At the PBEsol level, Ag2HgSiSe3Te (space group Cm) shows a volume per atom of 26.3 Å³ per atom.
According to r²SCAN+D3(BJ), Mg2WPt3 (space group P4/mmm) has a volume per atom of 15.2 Å³ per atom.
According to PET-OMat-S (machine-learned potential), Sr5MgS6 (space group C2/m) (uniaxially strained by +1.2% along [010]) has a volume per atom of 26.4 Å³ per atom.
At the PBEsol+U level, BeZn4S4Te (space group R3m) shows a volume per atom of 19.5 Å³ per atom.
According to PBEsol, pyrochlore Lu2Ti2O7 (at 4.5 GPa) has a volume per atom of 11.0 Å³ per atom.
According to PET-OMAD-S (machine-learned potential), MgHgS2 (space group P3m1) has a volume per atom of 23.9 Å³ per atom.
At the OFR2 level, TiSi3C4 (space group R3m) shows a volume per atom of 11.1 Å³ per atom.
At the BEEF-vdW level, LuSc2InN (space group P4/mmm) shows a volume per atom of 18.9 Å³ per atom.